First-principles data

crystal  system  method  remark  initial-state In 1s binding-energy shift (relative to its element's mean in the defect-free film) [eV]  initial-state In 1s binding-energy shift (relative to the same atom without the defect) [eV]
indium zinc oxide (amorphous, 5 In per 1 Zn)  In atom (bonded to 6 O; 3.86 Å from the defect) at an O vacancy (charge +2; the missing O was bonded to 3 In; nearest metals In at 2.2 Å, In at 2.4 Å, In at 2.7 Å, Zn at 2.9 Å and In at 3.4 Å)  r2SCAN  not checked against measurements; a learned potential made the glass; without the cell's charged background, about 0.2 eV higher per unit of positive charge; with the core hole its sign may differ  -0.02  0.36